Calculated properties

## rhombohedral ZnCr2SnO6 (space group R3)
PBEsol+DMFT results
largest lasting moment of a d shell in the paramagnet: 2.932 μB
largest instantaneous moment of a d shell: 3.064 μB